Calculated properties

scalar-relativistic MP2 predicts that an isolated neutral Cr–Ta atom pair (lowest state found, E(AB) − E(A) − E(B)) (remark: not checked against measurements) has an energy relative to the separated atoms at R = 0.9 Å of 200.1 eV.